First-principles data

| Formula | Symmetry | Method | Result |
|---|---|---|---|
| Al6PAs2Sb3 | P3m1 | r2SCAN meta-GGA | formation energy from the elements -0.39 eV atom⁻¹ |
| AuMoHf2 | Fm-3m | HSE06 hybrid DFT | computed band gap 0.00 eV |
| BaLi4As2 | R-3m | r2SCANh | computed direct gap E_g,dir 2.120 eV |
| In2BaTe4 | Cccm | DFT (PBEsol) | formation energy from the elements -0.75 eV atom⁻¹ |